DFT results

Ca-La-Co compound CaLaCo (P-3m1) by DFT (r2SCAN) => ρ 4.08 g cm⁻³
Y-Zr compound YZr2 (Cmcm) by DFT (r2SCAN) => Im ε_inter at ħω = 3 eV 14, Im ε_inter at ħω = 5 eV 6.3